Computed values

orthorhombic Ni₂BiSbO₈ (space group Immm, orthorhombic), at the lattice parameters of Fe₂BiSbO₈
functional: DFT-PBEsol
remark: doubtful
net magnetic moment μ: 0.06 μ_B/atom

hexagonal Mn₄CuC₂As (space group P-6m2, hexagonal)
functional: r2SCAN+rVV10
net magnetic moment μ: 1.24 μ_B/atom

orthorhombic PtO₂F (space group C222₁, orthorhombic)
functional: DFT-PBEsol
remark: doubtful
D_calc: 7.493 g/cc
a-axis lattice constant: 6.444 Å
b-axis lattice constant: 6.625 Å
unit cell dimension c: 5.110 Å

rhombohedral BaNiF₆ (barium hexafluoronickelate(IV)) (space group R-3m, rhombohedral)
functional: DFT-PBEsol
remark: doubtful
conduction-band effective mass: 2.02 mₑ

β-tellurium(VI) oxide, uniaxially strained by -1.6% along [0001]
functional: DFT-r2SCAN
conduction-band effective mass: 0.54 mₑ

O3-sodium cobalt oxide (space group R-3m, rhombohedral), uniaxially strained by -1% along [1-100]
functional: WC
remark: doubtful
conduction-band effective mass: 1.06 mₑ

monoclinic Pb₂LaBiO₆ (space group C2/m, monoclinic)
functional: DFT-r2SCAN
mean atomic volume: 16.5 Å^3/atom

Hf3Pb3C4Ge2 (space group Pmm2)
functional: PET-OMAD-S (machine-learned potential)
E_f: 0.74 eV/atom

tetragonal LaIr₂Ga₂ (space group P4/nmm, tetragonal)
functional: DFT-r2SCAN
mean atomic volume: 18.9 Å^3/atom

monoclinic Ru₄Ag₂CuNi₅ (space group Cm, monoclinic), Cm ordering, 44% unlike pairs
functional: r2SCAN+rVV10
remark: doubtful: it includes the strain energy of another functional's geometry
E_f: 0.38 eV/atom

monoclinic Cd₂Zn₄STe₂Se₃ (space group Cm, monoclinic), biaxial ε∥ = -2%, (001) plane
functional: DFT-PBEsol
E(ε) − E(0): 7.301 meV/atom
average in-plane normal stress (+ tensile, − compressive): -2.251 GPa

tetragonal Ba₂OTe (space group P4/nmm, tetragonal), biaxial ε∥ = -2%, (001) plane
functional: SCAN0
calculated band-gap energy: 3.50 eV
observed: unstrained Ba2OTe (P4/nmm): optical gap = 3.0 eV (approximate value)

V3Cr3Ge2 (space group R32), -1.6% biaxial strain in the (0001) plane
functional: PET-OMat-S (machine-learned potential)
mean atomic volume: 12.4 Å^3/atom

orthorhombic HfSnSe₄ (space group Imm2, orthorhombic)
functional: rev-vdW-DF2
mean atomic volume: 25.8 Å^3/atom

Li2O (space group Pnma), -0.75% uniaxial strain along [001]
functional: DFT-PBEsol
remark: doubtful: the differences between the cells may be largely numerical noise or rounding
conduction-band effective mass: 0.80 mₑ

WNi5Al4 (space group P4/mmm), +3% biaxial strain in the (001) plane
functional: DFT-PBEsol
remark: doubtful
E(ε) − E(0): 13.51 meV/atom